hexagonal SrAu2 (P6/mmm, no. 191)
functional: PET-OMAD-S (machine-learned potential)
G_VRH: 19.30 GPa
aggregate Young's modulus Y (VRH): 52.07 GPa
elastic modulus C11: 117.6 GPa
elastic modulus C12: 86.33 GPa
elastic modulus C13: 35.95 GPa
elastic modulus C33: 50.53 GPa

tetragonal LaYCr2O6 (P4/mmm, no. 123)
functional: SevenNet-0 (machine-learned potential)
remark: not the ground state
G_VRH: 69.90 GPa
aggregate Young's modulus Y (VRH): 186.7 GPa
elastic modulus C11: 322.2 GPa
elastic modulus C12: 124.2 GPa
elastic modulus C13: 119.4 GPa
elastic modulus C33: 330.4 GPa

PtS2 (P-3m1)
functional: PBE+D3(BJ)
G_VRH: 49.35 GPa
aggregate Young's modulus Y (VRH): 116.7 GPa
elastic modulus C11: 231.2 GPa
elastic modulus C12: 65.09 GPa
elastic modulus C13: 31.71 GPa
elastic modulus C33: 38.78 GPa

Ba2FeNbO6 (Fm-3m)
functional: PBEsol
G_VRH: 58.98 GPa
aggregate Young's modulus Y (VRH): 156.4 GPa
highest spin magnetic moment among all atomic sites: 3.897 Bohr magnetons
relative energy E_rel (reference: P4/mmm structure): -3.99 meV/atom
νH: 0.326
vL (polycrystal): 5.889 km s⁻¹

rhombohedral InAlO3 (R32, no. 155)
functional: revPBE+D3(BJ)
G_VRH: 87.77 GPa
aggregate Young's modulus Y (VRH): 228.4 GPa
elastic modulus C11: 342.7 GPa
elastic modulus C12: 161.9 GPa
elastic modulus C13: 111.7 GPa

Mn3Ni3Sn2 (Pm)
functional: MACE-MPA-0 (machine-learned potential)
G_VRH: 46.45 GPa
aggregate Young's modulus Y (VRH): 121.5 GPa
νH: 0.308
vL (polycrystal): 4.454 km s⁻¹
aggregate shear-wave velocity VS: 2.348 km s⁻¹
Debye temperature from elastic constants: 322.4 K

rhombohedral ordered Hg0.75Zn0.25S0.25Se0.75 (R3m, no. 160), on the lattice of Cd3ZnSSe3
functional: PBE
remark: doubtful
G_VRH: 15.08 GPa
aggregate Young's modulus Y (VRH): 41.32 GPa
elastic modulus C11: 79.65 GPa
elastic modulus C12: 44.29 GPa
elastic modulus C13: 36.28 GPa
elastic modulus C33: 83.33 GPa

trigonal TaGeC2 (P3m1, no. 156)
functional: PET-OMat-S (machine-learned potential)
G_VRH: 73.59 GPa
aggregate Young's modulus Y (VRH): 193.8 GPa
elastic modulus C11: 290.8 GPa
elastic modulus C12: 97.34 GPa
elastic modulus C13: 119.5 GPa
elastic modulus C33: 345.0 GPa